Simulation summary

| Crystal | Space group | Case | Method | Remark | Result |
|---|---|---|---|---|---|
| LaYGaIn | F-43m | - | HSE06 | - | enthalpy of formation -0.61 eV/atom |
| TaCuGe | P4/nmm, No. 129 | - | PBEsol | - | calculated band gap E_g 0.00 eV |
| Mn2FeGe | P4/mmm, No. 123 | - | PBEsol | - | softest optical mode frequency at q = 0 (negative if unstable) 198.6 cm^-1 |
| Si5C2Ge2Sn | R3m, No. 160 | - | r2SCAN+SOC | - | volume per atom 17.5 Å3/atom |
| NbF4 | I4/mmm, No. 139 | under uniaxial strain of +1% in the [100] direction | rVV10 | - | average DOS within approximately ±0.2 eV of the Fermi level 0.645 states/eV per atom; E(ε) − E(0) 1.043 meV/atom; uniaxial normal stress (compression negative) 2.595 GPa |
| LiLu2TaO6 | P21/c | - | PBEsol | - | calculated band gap E_g 4.15 eV |
| Hg2SeTe | P3m1, No. 156 | under uniaxial strain of +1.5% in the [1-100] direction | LDA | - | calculated band gap E_g 0.00 eV |
| SnHgSe2 | P6_3mc, No. 186 | - | rev-vdW-DF2 | - | volume per atom 32.3 Å3/atom |
| SrZnO2 | R-3m | - | rigid-ion Morse (force field) | doubtful: it relaxed to a cell whose proportions differ from the given one's by over 8% | elastic stiffness constant C11 54.08 GPa; elastic stiffness constant C12 22.18 GPa; elastic stiffness constant C13 34.88 GPa; elastic stiffness constant C33 205.2 GPa; elastic stiffness constant C44 -36.29 GPa |
| Cd2Zn2S3Te | R3m | -1% biaxial strain in the (0001) plane | SG4 | - | volume per atom 23.6 Å3/atom |
| HfIr2Si2 | I4/mmm, No. 139 | - | PBEsol+SOC | - | average DOS within approximately ±0.2 eV of the Fermi level 0.318 states/eV per atom |
| MoMnAl | I4mm | - | PBEsol | - | average DOS within approximately ±0.2 eV of the Fermi level 0.460 states/eV per atom; avg. Fermi velocity v_F 3.448 10⁵ m/s; G_VRH 118.8 GPa; Hill Young's modulus E_H 299.9 GPa; elastic stiffness constant C11 376.7 GPa; elastic stiffness constant C12 106.8 GPa |